compound	case	method	remark	result
C vacancy near the interface of SiO2 on 4H-SiC(11-20)	0.8 Å into the 4H-SiC from interface 2, at a site bonded to 1 O + 3 Si, Fermi level at the VBM of 4H-SiC, against graphite	HISS	one site in one model; not converged with the cell's size; an unsure charge correction; not checked against measurements	ΔH_f (q = -4) 13.42 eV
CH3N(C)CHCH2 adsorbed on Al/Co-terminated CoAl(110)	-	optB88-vdW//rev-vdW-DF2	the same calculation in rev-vdW-DF2 missed its lab check	energy of formation from CH4(g), NH3(g) and H2(g) 3.85 eV
CH3N(CH2)CH2CH2N(CH3)CH3 adsorbed on Si-terminated CoSi2(111)	-	rev-vdW-DF2	this method missed its lab check	energy of formation from CH4(g), NH3(g) and H2(g) 4.72 eV
CH2CHC adsorbed on the Al/Sc-terminated Al3Sc(111) surface	-	RPBE//rev-vdW-DF2	the same calculation in rev-vdW-DF2 missed its lab check	energy of formation from CH4(g) and H2(g) 4.35 eV